Calculated properties

DFT-r2SCAN predicts that RhPd9Cu2 intermetallic [P4/mmm, #123] has an elastic constant (C11) of 228 GPa, an elastic constant (C12) of 160 GPa, an elastic constant (C13) of 160 GPa, an elastic constant (C33) of 226 GPa, an elastic constant (C44) of 88.3 GPa and an elastic constant (C66) of 90.9 GPa.